Rb4H2IBr (P2/m)
functional: r2SCAN+rVV10 shifted to the HSE06 gap
refractive index at long wavelengths: 1.65
electronic permittivity: 2.71
refractive index at 589 nm: 1.68
birefringence at long wavelengths: 0.016
birefringence at 589 nm: 0.017
Abbe number: 24

thallium uranium tin selenide Tl2USnSe4 (P2/m)
functional: r2SCAN+rVV10 shifted to the HSE06 gap
refractive index at long wavelengths: 3.10
electronic permittivity: 9.64
refractive index at 589 nm: 3.62
birefringence at long wavelengths: 0.118
birefringence at 589 nm: 0.557
onset of direct absorption at 1 per μm: 1.66 eV